{"formula": "m-HfO2", "case": "nitrogen interstitial, charge 0, spin 1/2, about C1 symmetry", "xc": "r2SCAN on HSE06 geometries", "integrated spin density summed over all Hf sites [electrons]": -0.01, "integrated spin density summed over all N sites [electrons]": 0.70, "integrated spin density summed over all O sites [electrons]": 0.31}